Computed values

Task: estimate the r²SCAN result for La₂PdAl₃ (R3̄m, No. 166).
Answer: mean atomic volume 21.4 Å^3/atom

Q: What does r²SCAN give for VWMn₂ (P4/mmm, No. 123)?
A: The wavelength of the reflectance dip is 530 nm and the reflectivity at the bottom of the spectral dip is 48 %.

Task: estimate the r²SCAN result for Ni5Rh2Zn (Fmmm).
Answer: ε2^inter(3 eV) 13 and ε2^inter(5 eV) 5.2

Task: estimate the r2SCAN+rVV10 result for Y₈GeTe₄Se₃ (R3̄m, No. 166).
Answer: average net Bader charge per Y atom 1.67 e, average net Bader charge per Ge atom -2.31 e, average net Bader charge per Te atom -1.47 e and average net Bader charge per Se atom -1.72 e